Calculated properties

Within rVV10, Fe1 S5 Te1 V2 in Cm is found to have an energy of formation of -0.6 eV/atom.
Ag8 Bi2 Sb1 in C2/m was studied in MS0 (remark: doubtful: it includes the strain energy of another functional's geometry), where its energy of formation equals 0.1 eV/atom.